Simulation summary

According to r2SCAN+rVV10, a Pca2_1 ZrO2 (011) slab in vacuum (8 cation layers) (bulk P along [001], H2O surface density of 4 per 38 Å² on each of the two faces) (remark: not checked against measurements) has a d_1,2 (cation layers numbered from the P+ surface) of 1.633 Å, a d_2,3 (cation layers numbered from the P+ surface) of 1.863 Å, a d_3,4 (cation layers numbered from the P+ surface) of 1.798 Å, a d_4,5 (cation layers numbered from the P+ surface) of 1.817 Å, a d_5,6 (cation layers numbered from the P+ surface) of 1.801 Å and a d_6,7 (cation layers numbered from the P+ surface) of 1.782 Å.

At the r2SCAN+rVV10 level, a Pca2_1 HfO2 (001) slab in vacuum (7 cation layers) (bulk P ∥ c, clean slab, +/− faces set by P as cut) (remark: not checked against measurements; the film left that phase as it relaxed, and what it became depends on the search) shows a d_1,2 (cation layers numbered from the P+ surface) of 2.636 Å, a d_2,3 (cation layers numbered from the P+ surface) of 2.626 Å, a d_3,4 (cation layers numbered from the P+ surface) of 2.623 Å, a d_4,5 (cation layers numbered from the P+ surface) of 2.632 Å, a d_5,6 (cation layers numbered from the P+ surface) of 2.626 Å and a d_6,7 (cation layers numbered from the P+ surface) of 2.731 Å.